First-principles data

amorphous germanium-silicon-tellurium-selenium (6 at.% Ge, 10 at.% Si, 49 at.% Te and 35 at.% Se) was studied in r2SCAN with HSE06's shift (remark: a learned potential made the glass; this method failed a lab check: Tauc gap, between like materials), where its calculated Tauc gap equals 0.832 eV.